Computed values

Calculations on orthorhombic Fe₂CuGe₂ (#51) with HSEsol yield a D(E) averaged from about 0.4 eV below to about 0.4 eV above EF of 0.287 states/eV per atom, a spin polarization ratio near the Fermi energy of -18.55 % and a maximum spin magnetic moment on a single atom of 2.709 μ_B.
Calculations on neutral Th_In in tetragonal InPd₂Th₂ (#127) (cell size N_atoms = 30) with HSE12 yield a D(E) averaged from about 0.4 eV below to about 0.4 eV above EF of 0.572 states/eV per atom.
With DFT-PBEsol, we obtain for O_P in hexagonal Pb₃Zr₅P (#193) (sublattice concentration 1/4) a D(E) averaged from about 0.4 eV below to about 0.4 eV above EF of 0.545 states/eV per atom.
With DFT (r2SCAN), we obtain for rhombohedral Mg₂Cu₇Ca₃ (#166) a D(E) averaged from about 0.4 eV below to about 0.4 eV above EF of 0.484 states/eV per atom.
Calculations on Y8GaSe4S3 (R-3m) with r2SCAN+SOC yield a D(E) averaged from about 0.4 eV below to about 0.4 eV above EF of 0.342 states/eV per atom.
Calculations on Sn substituting for Sb in Sc2AsSb (R-3m) (1 in 7) with DFT-PBEsol yield a D(E) averaged from about 0.4 eV below to about 0.4 eV above EF of 0.295 states/eV per atom.
With rMS-RPBEl, we obtain for hexagonal Ga₃Rh₂RuSc₃ (#189) a D(E) averaged from about 0.4 eV below to about 0.4 eV above EF of 0.688 states/eV per atom.
With MS-PBEl, we obtain for neutral Vac_Co in cubic Co₄VHf (#216) (cell size N_atoms = 24) a D(E) averaged from about 0.4 eV below to about 0.4 eV above EF of 1.005 states/eV per atom and a spin polarization ratio near the Fermi energy of 16.18 %.
Calculations on a neutral In vacancy (site 1 of 7) in In7N6As (P1) (28-atom cell) with DFT (r2SCAN) yield a D(E) averaged from about 0.4 eV below to about 0.4 eV above EF of 0.096 states/eV per atom.
With DFT (r2SCAN), we obtain for N_O in cubic MoFeO₄ (#216) (sublattice concentration 1/16) a D(E) averaged from about 0.4 eV below to about 0.4 eV above EF of 0.311 states/eV per atom, a spin polarization ratio near the Fermi energy of -100 %, a total spin moment per cell of 17 μ_B and a maximum spin magnetic moment on a single atom of 3.546 μ_B.
Calculations on Rh5Cu2 (Immm) with DFT (LDA) yield a D(E) averaged from about 0.4 eV below to about 0.4 eV above EF of 1.301 states/eV per atom.
With r2SCAN+SOC, we obtain for tetragonal Zn₃AuAgRh (#139) a D(E) averaged from about 0.4 eV below to about 0.4 eV above EF of 0.253 states/eV per atom and a ΔE_mix vs. P4/mmm RhAu₂Zn₃ and P4/mmm RhAg₂Zn₃ of -19.41 meV atom⁻¹.
With DFT (LDA), we obtain for neutral V_Mg (6-fold site) in MgZn2-type Mg₂Ba (cell size N_atoms = 36) a D(E) averaged from about 0.4 eV below to about 0.4 eV above EF of 0.887 states/eV per atom.
With DFT-PBEsol, we obtain for P_As in tetragonal ZrYAs (#129) (sublattice concentration 1/8) a D(E) averaged from about 0.4 eV below to about 0.4 eV above EF of 0.803 states/eV per atom.
With DFT (r2SCAN), we obtain for Sc_Y in tetragonal Pd₄YMg₃ (#123) (sublattice concentration 1/4) a D(E) averaged from about 0.4 eV below to about 0.4 eV above EF of 0.385 states/eV per atom.
With r2SCAN+rVV10+SOC, we obtain for Ga substituting for Si (site 2 of 5) in Sn2Si5C6Ge (Cm) (10% Ga) a D(E) averaged from about 0.4 eV below to about 0.4 eV above EF of 0.038 states/eV per atom.
With HISS, we obtain for Fe_Al in orthorhombic Al₄ZnNi (#70) (sublattice concentration 1/16) a D(E) averaged from about 0.4 eV below to about 0.4 eV above EF of 0.261 states/eV per atom, a spin polarization ratio near the Fermi energy of -1.99 %, a total spin moment per cell of 3.196 μ_B and a maximum spin magnetic moment on a single atom of 3.452 μ_B.
Calculations on AlV₂C MAX phase (#194) with OFR2 yield a D(E) averaged from about 0.4 eV below to about 0.4 eV above EF of 0.547 states/eV per atom.
With r2SCAN+SOC, we obtain for Bi_Sb in cubic PtSbSe (#198) (sublattice concentration 1/16) a D(E) averaged from about 0.4 eV below to about 0.4 eV above EF of 0.407 states/eV per atom.
Calculations on rhombohedral PtPd₃Se₈ (#148) with DFT (r2SCAN) yield a D(E) averaged from about 0.4 eV below to about 0.4 eV above EF of 0.535 states/eV per atom, a shear modulus (VRH average) of 14.59 GPa, a Hill-averaged Young's modulus of 41.65 GPa, a ΔE_mix vs. Pbca PdSe₂ and Pbca PtSe₂ of 0.544 meV atom⁻¹, a Hill-averaged Poisson ratio of 0.428 and an isotropic aggregate VP of 3.835 km s⁻¹.
Calculations on Bi_Mn in cubic MnCu₃LiSe₄ (#215) (sublattice concentration 1/4) with DFT (LDA) yield a D(E) averaged from about 0.4 eV below to about 0.4 eV above EF of 0.439 states/eV per atom, a spin polarization ratio near the Fermi energy of 67.97 %, a total spin moment per cell of 8.208 μ_B and a maximum spin magnetic moment on a single atom of 3.066 μ_B.
With r2SCAN+rVV10, we obtain for Cu_Co in hexagonal Pb₃CoZr₅ (#193) (sublattice concentration 1/4) a D(E) averaged from about 0.4 eV below to about 0.4 eV above EF of 0.819 states/eV per atom.
Calculations on cubic WBaO₃ (#221) with WC yield a D(E) averaged from about 0.4 eV below to about 0.4 eV above EF of 0.352 states/eV per atom.
With AM05, we obtain for Br_Te (6-fold site) in hexagonal Nb₃Te₄ (#176) (sublattice concentration 1/16) a D(E) averaged from about 0.4 eV below to about 0.4 eV above EF of 0.445 states/eV per atom.
Calculations on neutral Pdᵢ in monoclinic AgPdF₄ (#14) (cell size N_atoms = 24) with DFT (r2SCAN) (remark: doubtful: the average over energy may be far from the value at the Fermi level itself, and can even change the other way) yield a D(E) averaged from about 0.4 eV below to about 0.4 eV above EF of 0.362 states/eV per atom.
Calculations on tetragonal ordered LaIr₂In₀.₅Ga₁.₅ (#115) with DFT (r2SCAN) yield a D(E) averaged from about 0.4 eV below to about 0.4 eV above EF of 0.450 states/eV per atom.
With r2SCAN+SOC, we obtain for AgSn2Sb (R-3m) a D(E) averaged from about 0.4 eV below to about 0.4 eV above EF of 0.425 states/eV per atom.
Calculations on B_C in cubic Al₂V₃C (#213) (sublattice concentration 1/4) with OFR2 yield a D(E) averaged from about 0.4 eV below to about 0.4 eV above EF of 0.511 states/eV per atom.
Calculations on a neutral Rh-on-Cr antisite in CrRh2Co (I4/mmm) (32-atom cell) with DFT (r2SCAN) yield a D(E) averaged from about 0.4 eV below to about 0.4 eV above EF of 1.053 states/eV per atom, a spin polarization ratio near the Fermi energy of 3.61 %, a total spin moment per cell of 37.52 μ_B and a maximum spin magnetic moment on a single atom of 2.759 μ_B.
With DFT-PBEsol, we obtain for Ru_Fe in tetragonal Ir₇Fe (#139) (sublattice concentration 1/4) a D(E) averaged from about 0.4 eV below to about 0.4 eV above EF of 0.939 states/eV per atom, a spin polarization ratio near the Fermi energy of 1.12 % and a maximum spin magnetic moment on a single atom of 2.725 μ_B.
Calculations on monoclinic In₈Mg₃Ca₃ (#12) with DFT (r2SCAN) yield a D(E) averaged from about 0.4 eV below to about 0.4 eV above EF of 0.325 states/eV per atom.
With hybrid DFT (HSE06), we obtain for Br substituting for S (site 1 of 2) in Sn4AsSeS2 (P2/m) (1 in 8) a D(E) averaged from about 0.4 eV below to about 0.4 eV above EF of 0.237 states/eV per atom.